Ni1 O13 Te6 in R-3 by r²SCAN+U → bulk modulus divided by modulus of rigidity 1.44, longitudinal elastic wave velocity (vl) 4.02 km/s, S-wave velocity VS 2.41 km/s, average sound velocity 2.67 km/s, T_Debye 328 K, minimum lattice thermal conductivity 0.84 W/(m·K)
Au6 Cu1 in P4/mmm by r²SCAN → volume-specific absorption cross-section σ_abs/V of a small sphere in H₂O (400–700 nm) 27 μm²/μm³, volume-specific absorption cross-section σ_abs/V of a small sphere in H₂O (700–1350 nm) 2.8 μm²/μm³